Computed values

crystal & space group & case & method & remark & surface energy [J/m²] \\
\hline
Ti$_2$HgSn (110) surface & Pmmm, No. 47 & 4.8-Å-thick slab & GGA-PBEsol & - & 1.24 \\
AuInSn (110) surface & C2/m, No. 12 & 10.7-Å-thick slab & r²SCAN & - & 0.58 \\
AuCuSb$_2$ (10-10) surface & P-3m1, No. 164 & 11.1-Å-thick slab & GGA-PBEsol & - & 0.53 \\
Pb$_5$SSe$_2$Te$_2$ (11-20) surface & R3m, No. 160 & 6.6-Å-thick slab & PW91 & doubtful: it includes the strain energy of another functional's geometry & 0.47 \\
InAlPSb (11-20) surface & R3m, No. 160 & 8.5-Å-thick slab & PBEsol+D3(BJ) & doubtful: it includes the strain energy of another functional's geometry & 0.88 \\
LiSbSe$_2$ (010) surface & Cm, No. 8 & 11.4-Å-thick slab & GGA-PBE & - & 0.12 \\
hexagonal sodium bismuthide (0001) surface & P6$_3$/mmc, No. 194 & 14.0-Å-thick slab & r²SCAN & - & 0.37 \\
CuZn (10-10) surface & R-3m, No. 166 & 6.0-Å-thick slab & rev-vdW-DF2 & doubtful: it includes the strain energy of another functional's geometry & 1.22 \\